clean MgO(100) surface, surface Mg atom (bonded to 5 O, and to O of the adsorbate; 0.1 Å above the adsorbate-free surface's top heavy atom; one of 4 alike) beside intact adsorbed Si(OEt)4, adsorbed at a surface density of 0.71 × 10¹⁴ per cm²
functional: PBEsol ΔSCF on r²SCAN+rVV10 geometries
remark: its lab check passed, but had no case like this
E_B(Mg 2p3/2) − E_B(substrate Mg 2p3/2): 0.60 eV